First-principles data

IrCo₂Ni₂ [P4/n]
functional: PBEsol
remark: doubtful: two programs disagree under PBEsol
net moment: 0.73 μB/atom

C4F4S3 [P-1]
functional: HSE06+D3(BJ)
bulk modulus: 7 GPa

GaB₂As₃ [P6₃mc]
functional: LDA
density of states within about 0.4 eV of the Fermi level: 0.093 states/eV per atom

TiWMoCo [Imm2]
functional: r2SCAN+rVV10
density of states within about 0.2 eV of the Fermi level: 0.707 states/eV per atom
mean Fermi velocity: 4.000 10⁵ m/s
spin polarisation near the Fermi level: 23.34 %
largest spin moment on one atom: 1.612 μB

RbAgRuCl₆ [P312], constrained to the KAgRuCl₆ lattice
functional: HLE17
remark: doubtful: the cells may be in different spin or electronic states, so their differences needn't come from the stated change
largest spin moment on one atom: 1.560 μB

ordered GaI₀.₅Br₀.₅ [C2/m], -2.4% (001) biaxial strain
functional: r2SCAN+D3(BJ)
energy relative to the unstrained cell: 6.938 meV/atom
mean in-plane stress, positive in tension: -1.373 GPa

Sb₂STe₂ [C2/m]
functional: r2SCAN+D3(BJ)
density: 5.368 g/cm³
mean distance to the nearest neighbour: 2.766 Å
lattice constant a: 14.67 Å
lattice constant b: 4.095 Å
lattice constant c: 12.47 Å
β of the conventional cell: 118.7 °

TlSe-type In₀.₅Ga₀.₅Se, +0.8% uniaxial deformation along [110]
functional: BEEF-vdW
volume: 27.9 Å³/atom

SnPb₄S₂Te₃ [I4mm]
functional: HSE06
remark: doubtful: it includes the strain energy of another functional's geometry
energy of formation: -0.42 eV/atom

Co5Pt6 [Immm]
functional: PET-OMat-S (machine-learned potential)
remark: without LO-TO splitting
top optical phonon: 255 cm-1

RhAgPtAl₅ [P3m1]
functional: PBEsol+DMFT
largest lasting moment of a d shell in the paramagnet: 0.029 μB
largest instantaneous moment of a d shell: 1.081 μB
mass enhancement of the quasiparticles: 1.012

CdZn₃SiO₆ [R3m]
functional: evGW0@r2SCAN
calculated smallest direct gap: 1.713 eV